Calculated properties

Crystal & Space group & Functional & Calculated band gap [eV] \\
\hline
Sn4SO7 & R3 & HSE06 hybrid DFT & 1.4 \\